Computed values

With r2SCAN+rVV10, we obtain for XeF₂ adsorbed on the clean Ir(111) surface (coverage 0.98 per nm², reacted: split into Xe (on Ir) and 2 × F (on Ir), 2 Xe-F bonds opened) a nonlocal dispersion contribution to the adsorption energy of -0.38 eV.
With r2SCAN+rVV10, we obtain for DMAS on bare Ti(0001) (coverage 0.84 per nm², reacted: split into SiC2H6N (on Ti) and 3 × H (on Ti), 3 Si-H bonds opened) (remark: the slab's magnetism is unchecked; the slab's magnetism is probably much exaggerated) a nonlocal dispersion contribution to the adsorption energy of -0.37 eV.
Calculations on AsH₃ adsorbate on the unpassivated Ta-terminated θ-TaN(0001) surface (coverage 1.12 per nm², reacted: split into AsH (on Ta) and 2 × H (on Ta), 2 As-H bonds opened) with r2SCAN+rVV10 (remark: the surface is metastable, as it has a lower form) yield a nonlocal dispersion contribution to the adsorption energy of -0.32 eV.
With r2SCAN+rVV10, we obtain for atomic H adsorbed on bare β-Ga2O3(010) (coverage 0.73 per nm²) (remark: a self-trapped state could be lower; the gap nearly closes, so it's sensitive to the cell and method; the surface is metastable, as it has a lower form) a nonlocal dispersion contribution to the adsorption energy of -0.05 eV, an adsorption ΔZPE of 0.29 eV and a highest harmonic ν̃ of the adsorbate of 2150 1/cm.
With r2SCAN+rVV10, we obtain for XeF2 adsorbed on TiN(111), with a full layer of NH in the places of the next N (coverage 1.08 per nm², reacted: split into Xe (unbound) and 2 × F (on Ti), 2 Xe-F bonds opened) (remark: an idealized termination) a nonlocal dispersion contribution to the adsorption energy of -0.10 eV.
Calculations on a single Cl atom on β-phase Si₃N₄(0001) with surface densities of 6.0 nm⁻² OH and 6.0 nm⁻² NH (coverage of 0.67 nm⁻²) with r2SCAN+rVV10 (remark: a self-trapped state could be lower; the gap nearly closes, so it's sensitive to the cell and method; the surface is metastable, as it has a lower form) yield a nonlocal dispersion contribution to the adsorption energy of -0.13 eV, an adsorption ΔZPE of 0.03 eV and a highest harmonic ν̃ of the adsorbate of 150 1/cm.
With r2SCAN+rVV10, we obtain for Cl2 adsorbed on bare Cu(111) (coverage 1.14 per nm², reacted: split into 2 × Cl (on Cu), 1 Cl-Cl bond opened) a nonlocal dispersion contribution to the adsorption energy of -0.31 eV.
Calculations on XeF₂ on bare, buckled-dimer Si₀.₅Ge₀.₅(100) with p(2×2) periodicity (coverage 0.82 per nm², reacted: split into Xe (unbound) and 2 × F (on Si), 2 Xe-F bonds opened) with r2SCAN+rVV10 (remark: one random arrangement of the alloy) yield a nonlocal dispersion contribution to the adsorption energy of -0.19 eV.